pristine GaAs(110), surface As atom (bonded to 3 Ga, and to C of the adsorbate; 0.4 Å below the adsorbate-free surface's top heavy atom) beside intact adsorbed hexafluoroacetylacetone (enol), at a coverage of 0.74/nm² | PBEsol ΔSCF on r2SCAN+rVV10 geometries (remark: its lab check passed, but had no case like this) | As 3d5/2 binding energy shift relative to the substrate peak: 0.49 eV